First-principles data

K2AuP [Cmcm]
functional: r2SCAN+rVV10
remark: without LO-TO splitting
top optical phonon: 324 cm⁻¹

PtPdGe2Se2 [P2_1]
functional: r2SCAN+rVV10
remark: without LO-TO splitting
top optical phonon: 246 cm⁻¹

TaTlF6 [R-3]
functional: r2SCAN
remark: without LO-TO splitting
top optical phonon: 683 cm⁻¹

Li3Ge2Cl7 [P1]
functional: PBEsol
remark: without LO-TO splitting
top optical phonon: 377 cm⁻¹